Simulation summary

alpha-quartz silicon(IV) oxide, C_O–C_O complex, lowest-energy configuration for each charge state; hybrid DFT (HSE06) (remark: the supercell may bias an open shell's anisotropy; depends on the cell's size; not checked against measurements); (0/-1) charge transition level above the VBM at -1.5% hydrostatic volume change: 5.885 eV; (0/-1) charge transition level above the VBM at +1.5% hydrostatic volume change: 5.840 eV; ε(0/-1) − E_VBM at -2% biaxial (001) strain: 5.932 eV; ε(0/-1) − E_VBM at +2% biaxial (001) strain: 5.786 eV; thermodynamic transition level (0/-1) relative to the valence band maximum, uniaxial stress along [100] giving -1% strain, energetically preferred orientation: 5.881 eV; thermodynamic transition level (0/-1) relative to the valence band maximum, uniaxial stress along [100] giving +1% strain, energetically preferred orientation: 5.836 eV
monoclinic HfO2 (space group P21/c), Nb on Hf's site next to interstitial N, in its lowest form at each charge; hybrid DFT (HSE06) (remark: not checked against measurements); (+2/0) charge transition level above the VBM at -1.5% hydrostatic volume change: 2.259 eV; (+2/0) charge transition level above the VBM at +1.5% hydrostatic volume change: 2.203 eV; ε(+2/0) − E_VBM at -2% biaxial (001) strain: 2.148 eV; ε(+2/0) − E_VBM at +2% biaxial (001) strain: 2.332 eV; (+2/0) charge transition level above the VBM at -1% strain under uniaxial stress along [100]: 2.257 eV; (+2/0) charge transition level above the VBM at +1% strain under uniaxial stress along [100]: 2.186 eV
4H-carborundum (space group #186), S_C–Ga_Si complex, lowest-energy configuration for each charge state; hybrid DFT (HSE06) (remark: its two charges lie on unlike sites or axes; not checked against measurements); (+1/0) charge transition level above the VBM at -1.5% hydrostatic volume change: 2.921 eV; (+1/0) charge transition level above the VBM at +1.5% hydrostatic volume change: 2.883 eV; ε(+1/0) − E_VBM at -2% biaxial (001) strain: 2.928 eV; ε(+1/0) − E_VBM at +2% biaxial (001) strain: 2.657 eV; thermodynamic transition level (+1/0) relative to the valence band maximum, uniaxial stress along [100] giving -1% strain, energetically preferred orientation: 2.852 eV; thermodynamic transition level (+1/0) relative to the valence band maximum, uniaxial stress along [100] giving +1% strain, energetically preferred orientation: 2.842 eV